DFT results

| Formula | Space group | Theory | Result |
|---|---|---|---|
| AlAsSe3 | Cmc21 | optB88-vdW | calculated smallest direct gap 1.51 eV |
| monoclinic HfS4Sn2 | C2/m, no. 12 | HSE | HSE06 Fermi surface complexity factor for electrons 5.9; smallest principal electron effective mass (HSE06) 0.21 m0; effective mass m* of electrons along the axis of largest mass from the HSE06 hybrid functional 36.28 m0; minimum same-k energy spacing from the lowest conduction band to the next near the conduction band minimum in HSE06 0.71 eV; assured electron complexity factor (HSE06) 4.9; assured DOS mass md* for electrons from HSE06 1.58 m0 |